Simulation summary

Ge₃Si₃As (#62) / r²SCAN / ΔEf 0.1 eV per atom
Zn₄GeAs₄ (#1) / r²SCAN / ΔEf -0.2 eV per atom
Rh₂Zn (#71) / r²SCAN / ΔEf -0.2 eV per atom
Ag3Sc7O12 (P-31m) / r²SCAN+rVV10 / ΔEf -3.1 eV per atom